Calculated properties

We ran r²SCAN on Ca3In4Sn (Cmcm) and found that its nearest neighbours (In–In) is 2.88 Å, its nearest neighbours (In–Sn) is 2.90 Å, its nearest neighbours (Ca–Sn) is 3.28 Å and its nearest neighbours (Ca–In) is 3.39 Å.
When TlIn2NpI6 (R3) is calculated with r²SCAN+U, the nearest neighbours (Np–I) is 3.12 Å, the nearest neighbours (In–I) is 3.44 Å and the nearest neighbours (Tl–I) is 3.46 Å.
We ran r²SCAN+rVV10 on Tl3Bi2MnSe6 (C2/m) and found that its nearest neighbours (Mn–Se) is 2.66 Å, its nearest neighbours (Bi–Se) is 2.93 Å and its nearest neighbours (Tl–Se) is 3.15 Å.
When K4BaGe3O9 (C2) is calculated with r²SCAN, the nearest neighbours (Ge–O) is 1.71 Å, the nearest neighbours (Ba–O) is 2.50 Å and the nearest neighbours (K–O) is 2.60 Å.
We ran r²SCAN on Hf3Zr2As2 (C2/m) and found that its nearest neighbours (Hf–As) is 2.68 Å and its nearest neighbours (Zr–As) is 2.81 Å.
When YCuAl2 (R-3m) is calculated with r²SCAN, the nearest neighbours (Cu–Al) is 2.54 Å, the nearest neighbours (Y–Al) is 3.14 Å and the nearest neighbours (Y–Cu) is 3.14 Å.
We ran r²SCAN+rVV10 on Sr2RhAs2 (C2/m) and found that its nearest neighbours (Rh–As) is 2.41 Å and its nearest neighbours (Sr–As) is 3.06 Å.
We ran r²SCAN on WFe2Ni9 (P4/mmm) and found that its nearest neighbours (Fe–Ni) is 2.46 Å, its nearest neighbours (Ni–Ni) is 2.49 Å and its nearest neighbours (W–Ni) is 2.51 Å.
We ran r²SCAN on Ti3VSe6 (R-3) and found that its nearest neighbours (Ti–Se) is 2.58 Å and its nearest neighbours (V–Se) is 2.59 Å.
When Rb2InI3 (C2/m) is calculated with r²SCAN+rVV10, the nearest neighbours (In–I) is 3.51 Å and the nearest neighbours (Rb–I) is 3.58 Å.
When IrZnBi (I4/mmm) is calculated with r²SCAN, the nearest neighbours (Ir–Zn) is 2.55 Å and the nearest neighbours (Ir–Bi) is 2.89 Å.
When TaVCSe2 (P3m1) is calculated with r²SCAN+rVV10, the nearest neighbours (V–C) is 2.13 Å, the nearest neighbours (Ta–C) is 2.20 Å, the nearest neighbours (V–Se) is 2.51 Å and the nearest neighbours (Ta–Se) is 2.60 Å.